DFT results

According to r2SCAN, Sr$_{2}$PtAg [No. 123] has an EFG V$_{zz}$ (Sr) of 0.37 ×10²¹ V/m², a Sr-site field-gradient asymmetry parameter of 0.00, a magnitude of the Sr quadrupole coupling constant of 2.71 MHz, a position of the highest-frequency peak in the strontium NQR spectrum of 0.452 MHz, an EFG V$_{zz}$ (Ag) of 1.36 ×10²¹ V/m² and an Ag-site field-gradient asymmetry parameter of 0.00.
According to r2SCAN+U, MgTiO(BO$_{3}$) [No. 14] has an EFG V$_{zz}$ (Mg) of -0.66 ×10²¹ V/m², a Mg-site field-gradient asymmetry parameter of 0.88, a magnitude of the Mg quadrupole coupling constant of 3.18 MHz, a position of the highest-frequency peak in the magnesium NQR spectrum of 0.857 MHz, an EFG V$_{zz}$ (Ti) of 5.21 ×10²¹ V/m² and a Ti-site field-gradient asymmetry parameter of 0.34.
According to r2SCAN, BaPd$_{4}$P$_{2}$ [No. 65] has an EFG V$_{zz}$ (Ba) of -10.1 ×10²¹ V/m², a Ba-site field-gradient asymmetry parameter of 0.09, a magnitude of the Ba quadrupole coupling constant of 57.4 MHz, a position of the highest-frequency peak in the barium NQR spectrum of 28.7 MHz, an EFG V$_{zz}$ (P) of -0.25 ×10²¹ V/m² and a P-site field-gradient asymmetry parameter of 0.28.
At the r2SCAN level, SrRuAl$_{11}$ [No. 12] shows an EFG V$_{zz}$ (Sr) of -1.73 ×10²¹ V/m², a Sr-site field-gradient asymmetry parameter of 0.74, a magnitude of the Sr quadrupole coupling constant of 12.8 MHz, a position of the highest-frequency peak in the strontium NQR spectrum of 2.03 MHz, an EFG V$_{zz}$ (Ru) of 0.90 ×10²¹ V/m² and a Ru-site field-gradient asymmetry parameter of 0.71.